Calculations on In3AlP3As [P3m1] (-2.25% biaxial strain in the (0001) plane, other dimensions held) with r2SCAN+D4 yield a harmonic mean of the directional hole effective masses of 0.241 mₑ, a strain energy of 14.45 meV per atom and a mean in-plane normal stress in the tension-positive convention of -4.288 GPa.

Calculations on CaNaAuGeS₄ [C2] with mBEEF yield a harmonic mean of the directional hole effective masses of 1.047 mₑ.